Calculated properties

We ran SevenNet-0 (machine-learned potential) on orthorhombic AlB2P2As (Imm2) and found that its volume is 14.9 Å³ per atom.